First-principles data

We ran r2SCAN ΔSCF on r2SCAN+rVV10 geometries on a surface O atom (bonded to Si, and to Si of the adsorbate; 0.9 Å below the adsorbate-free surface's top heavy atom) beside reacted SiF4 (split into F3Si (on O) and F (on Si)) on dried amorphous SiO2, with strained, exposed Si and 1.4 free OH per nm² (coverage 0.69 per nm²) (remark: its lab check passed, but had no case like this; one small patch, and a learned potential made the glass; the surface is metastable, as it has a lower form; other products may be lower) and found that its core-level O 1s binding energy (from the vacuum level of the adsorbate-free surface, calibrated to one measured line) is 538.93 eV, its core-level O 1s binding-energy shift (relative to the substrate's own line) is 0.77 eV, its initial-state part of the O 1s shift (relative to the substrate's own line) is 0.49 eV and its final-state (screening) part of the O 1s shift (relative to the substrate's own line) is 0.28 eV.

When an O vacancy holding one H (charge 0; as H on metal; the missing O was bonded to 1 In and 2 Zn; nearest metals Zn at 1.8 Å, In at 1.9 Å, Zn at 2.1 Å, Zn at 2.5 Å and Zn at 3.2 Å) in amorphous InGaZnO4 of low density (5.24 g/cm³) is calculated with HSE06 (remark: not checked against measurements; a learned potential made the glass), the energy relative to the mean of the two neighbouring charge states (positive if this form is never stable) is 0.93 eV.

We ran r2SCAN+rVV10 on tricarbonyl(2,3-dimethylbutadiene)ruthenium adsorbed on amorphous HfO2 with 6.7 OH per nm² (intact molecule, surface coverage 0.84 nm^-2) (remark: one small patch, and a learned potential made the glass) and found that its net Bader charge on the adsorbate is -0.02 e and its vacuum level shift on adsorption is 0.11 eV.

We ran BEEF-vdW on rev-vdW-DF2 geometries on an ordered monolayer of the alcohol C8H18O (R-OH → RO* + ½ H2, R = octyl) on bare Ru(0001) surface (Γ = 4.54 molecules nm⁻², 2/cell) (remark: this kind of calculation missed its lab check; such changes were mostly too negative) and found that its change in work function on coating is -1.53 eV.